Computed values

| Formula | Space group | Method | Calculated VBM–CBM gap [eV] |
|---|---|---|---|
| KZn4P3 | No. 166 | HSE06 | 1.2 |